* MoFeCsO₅ in No. 19, (102) surface plane: r2SCAN (remark: perhaps lowered by a distortion) surface energy γ 0.44 J/m²
* InPt₂Ge in No. 59: r²SCAN+rVV10 heat of formation -0.56 eV/atom